Simulation summary

Formula & Symmetry & System & Theory & Longest Si bond length in the first coordination shell [angstrom] & ⟨ε⊥⟩ [%] \\
\hline
Si7C & Pmm2 & +2.4% uniaxial strain along [010] & r2SCAN meta-GGA & 2.437 & -0.627 \\